When C9H13NO4 (space group Cc, monoclinic) is calculated with r2SCAN+rVV10 shifted to the HSE06 gap, the long-wavelength refractive index is 1.72, the optical dielectric constant is 2.95, the index of refraction n for 589 nm light is 1.76, the long-wavelength birefringence is 0.196, the optical birefringence at 589 nm is 0.231 and the Abbe number (ν_d) is 22. When langasite-type Sr3Fe3SbSi2O14 is calculated with r2SCAN+U shifted to the HSE06 gap, the long-wavelength refractive index is 1.81, the optical dielectric constant is 3.27, the index of refraction n for 589 nm light is 1.85, the long-wavelength birefringence is 0.038, the optical birefringence at 589 nm is 0.042 and the Abbe number (ν_d) is 31. We ran r2SCAN+U shifted to the HSE06 gap on Ba2GdUO6 (space group C2/m, monoclinic) and found that its long-wavelength refractive index is 2.00, its optical dielectric constant is 4.00, its index of refraction n for 589 nm light is 2.04, its long-wavelength birefringence is 0.021, its optical birefringence at 589 nm is 0.023 and its Abbe number (ν_d) is 36. When digallium trisulfide (space group C2/m, monoclinic) is calculated with r2SCAN+rVV10 shifted to the HSE06 gap, the long-wavelength refractive index is 2.32, the optical dielectric constant is 5.37, the index of refraction n for 589 nm light is 2.43, the long-wavelength birefringence is 0.078, the optical birefringence at 589 nm is 0.084 and the threshold energy for direct absorption of 1 per micrometer is 2.64 eV. When Ga2S3 (β, monoclinic, Cc) is measured, the size of the birefringence is 0.0239 (single crystal). When Ga2S3 (γ, F-43m) is measured, the electronic permittivity is 5.8 (298 K, infrared reflectivity). When Li5NIBr (space group Imm2) is calculated with r2SCAN shifted to the HSE06 gap, the long-wavelength refractive index is 1.91, the optical dielectric constant is 3.64, the index of refraction n for 589 nm light is 1.98, the long-wavelength birefringence is 0.027, the optical birefringence at 589 nm is 0.028 and the Abbe number (ν_d) is 16. We ran r2SCAN+rVV10 shifted to the HSE06 gap on YBrCl2 (space group C2/m, monoclinic) and found that its long-wavelength refractive index is 1.78, its optical dielectric constant is 3.15, its index of refraction n for 589 nm light is 1.81, its long-wavelength birefringence is 0.047, its optical birefringence at 589 nm is 0.053 and its Abbe number (ν_d) is 33. We ran r2SCAN shifted to the HSE06 gap on Np(SO4)2 (space group C2/m, monoclinic) and found that its long-wavelength refractive index is 1.84, its optical dielectric constant is 3.38, its index of refraction n for 589 nm light is 1.87, its long-wavelength birefringence is 0.229, its optical birefringence at 589 nm is 0.256 and its Abbe number (ν_d) is 32. We ran r2SCAN shifted to the HSE06 gap on Y2O2(O2) (space group C2/m, monoclinic) and found that its long-wavelength refractive index is 1.90, its optical dielectric constant is 3.63, its index of refraction n for 589 nm light is 1.93, its long-wavelength birefringence is 0.139, its optical birefringence at 589 nm is 0.148 and its Abbe number (ν_d) is 48. When Rb2AsOF5 (space group I4mm, tetragonal) is calculated with r2SCAN shifted to the HSE06 gap, the long-wavelength refractive index is 1.46, the optical dielectric constant is 2.12, the index of refraction n for 589 nm light is 1.47, the long-wavelength birefringence is 0.025, the optical birefringence at 589 nm is 0.026 and the Abbe number (ν_d) is 80. When CuCoF5 (space group C2/c, monoclinic) is calculated with r2SCAN+U shifted to the HSE06 gap, the long-wavelength refractive index is 1.65, the optical dielectric constant is 2.73, the index of refraction n for 589 nm light is 1.69, the long-wavelength birefringence is 0.246, the optical birefringence at 589 nm is 0.288 and the Abbe number (ν_d) is 21. When NaCoBr3 (space group Ama2, orthorhombic) is calculated with r2SCAN+U+rVV10 shifted to the HSE06 gap, the long-wavelength refractive index is 1.73, the optical dielectric constant is 3.00, the index of refraction n for 589 nm light is 1.77, the long-wavelength birefringence is 0.037, the optical birefringence at 589 nm is 0.043 and the Abbe number (ν_d) is 28. We ran r2SCAN+rVV10 shifted to the HSE06 gap on Na4BaBr6 (space group Cmcm) and found that its long-wavelength refractive index is 1.74, its optical dielectric constant is 3.02, its index of refraction n for 589 nm light is 1.77, its long-wavelength birefringence is 0.016, its optical birefringence at 589 nm is 0.017 and its Abbe number (ν_d) is 36.